First-principles data

TASK on r2SCAN geometries gives BP (F-43m) at a substitutional Te doping level of 6.7×10²⁰ cm⁻³ (P-site dopant fraction x = 1.56%) (regularly spaced neutral dopants, constrained to the pristine r2SCAN cell, no SO coupling) (remark: not checked against measurements) a Fermi level position with respect to the conduction band edge (EF − Ec) of 0.198 eV.